First-principles data

ordered Mg<sub>0.25</sub>Cd<sub>0.5</sub>Zn<sub>0.25</sub>Sb (P2<sub>1</sub>, monoclinic), (001) slab / r2SCAN meta-GGA / surface energy: 0.34 J m-2
RuP<sub>4</sub> (P4<sub>1</sub>2<sub>1</sub>2, tetragonal), (113) slab / r2SCAN meta-GGA / surface energy: 1.31 J m-2
ordered GaSe<sub>0.5</sub>S<sub>0.5</sub> (P6<sub>3</sub>mc, hexagonal), (11-20) slab / r2SCAN+rVV10 / surface energy: 0.87 J m-2
CuB3SeS3 (C2/m), (100) surface / r2SCAN meta-GGA / surface energy: 0.56 J m-2